Calculated properties

1. Lu2NiSn6 (space group Cmmm), (151)-oriented surface, spin-restricted: r2SCAN surface formation energy 0.9 J m⁻²
2. AgCu9Be5Si5Te20 (space group I-4), (100)-oriented surface: r2SCAN+rVV10 (remark: perhaps lowered by a distortion) surface formation energy 0.6 J m⁻²